Computed values

1. SiO2 on 3C-SiC(001), Si atom (bonded to 1 H at 1.44 Å, 1 O at 1.61 Å and 2 C at 1.85 Å; 0.8 Å into the 3C-SiC from the interface) in a stack: PBEsol ΔSCF on HSE06 geometries (remark: atoms' shifts narrowly missed their lab check; one small model of the interface; the frozen core made Si's shifts 12% too large in test molecules) core-level Si 2p binding-energy shift (relative to the mean line inside the 3C-SiC) -0.05 eV, initial-state part of the Si 2p shift (relative to the mean line inside the 3C-SiC) -0.48 eV, final-state (screening) part of the Si 2p shift (relative to the mean line inside the 3C-SiC) 0.43 eV
2. SiO2 on Si(001) (model 2), Si atom (bonded to 2 O at 1.60 to 1.62 Å, 1 H at 1.65 Å and 1 Si at 2.26 Å; bonded to the added H; 0.5 Å into the amorphous SiO2 from the interface) at interstitial H (charge +1; 0.2 Å into the Si from the interface) in a stack: r2SCAN ΔSCF on HSE06 geometries (remark: atoms' shifts narrowly missed their lab check; one small model of the interface; includes a wider rearrangement of the stack; atoms move off their sites; the frozen core made Si's shifts 12% too large in test molecules) defect-induced shift in the Si 2p binding energy of the same atom 1.03 eV
3. silicon (Si), substitutional bismuth atom (BiSi), charge +1, atom: Si with 3 Si at 2.34 Å and 1 Bi at 2.62 Å, 2.6 Å from the defect: PBEsol ΔSCF on r2SCAN geometries (remark: such values missed their lab check; one k-point can split like atoms by about 0.3 eV; the frozen core may make Si's shifts 10 to 20% too large) Si 2p core-level binding energy shift from the defect-free crystal 0.47 eV